DFT results

[WC] GeSi5 (Imm2), (100) surface, 7.7 Å film, hydrogen-capped (remark: doubtful: it includes the strain energy of another functional's geometry): surface energy relative to the bulk and H2 molecules = 0.135 J/m²
[PBEsol] 2H-SiGe(10-10) surface, 13.6 Å film, hydrogen-capped: surface energy relative to the bulk and H2 molecules = 0.277 J/m²
[PBE] rhombohedral GeSi3(11-20) surface (R3m, #160), 7.8 Å film, hydrogen-capped: surface energy relative to the bulk and H2 molecules = 0.179 J/m²
[PET-OMAD-S (machine-learned potential)] Ge3Si (P63mc), (10-10) surface, 10.3 Å film, hydrogen-capped: surface energy relative to the bulk and H2 molecules = 0.241 J/m²
[PBE] ST12 Ge(001) surface, 9.0 Å film, hydrogen-capped: surface energy relative to the bulk and H2 molecules = 0.486 J/m²
[LDA] SnSi3 (P3m1), (11-20) surface, 6.0 Å film, hydrogen-capped (remark: doubtful: it includes the strain energy of another functional's geometry): surface energy relative to the bulk and H2 molecules = 0.022 J/m²
[SevenNet-0 (machine-learned potential)] hexagonal SnC(10-10) surface (P6_3mc, #186), 6.2 Å film, hydrogen-capped: surface energy relative to the bulk and H2 molecules = -0.071 J/m²
[r2SCAN] C (Fd-3m), (111) surface, 22.6 Å film, hydrogen-capped: surface energy relative to the bulk and H2 molecules = -0.955 J/m²